Simulation summary

vdW-DF2 predicts that the Ge2Ni2Sr (1 0 1) surface (I4/mmm, no. 139) (3.8 Å slab) (remark: doubtful) has an average DOS within approximately ±0.2 eV of the Fermi level of 0.450 states/eV per atom.
r²SCAN gives Fe-site Au (site 1 of 2) in FeNi2 (P-62m, no. 189) (1 in every 9 substituted) a unit-cell parameter a of 6.879 Å, a lattice parameter c of 2.478 Å, a mean dopant-site bond length (CN = 11) of 2.529 Å and a relative variation of the volume per atom of 2.418 %.
SG4 gives CMo2Si2Y (P4/mmm, no. 123) an average DOS within approximately ±0.4 eV of the Fermi level of 0.547 states/eV per atom.
r2SCAN+SOC predicts that neutral H at an interstitial site in Fe2S2Tl (I4/mmm, no. 139) (supercell of 25 atoms) has an average DOS within approximately ±0.4 eV of the Fermi level of 0.503 states/eV per atom.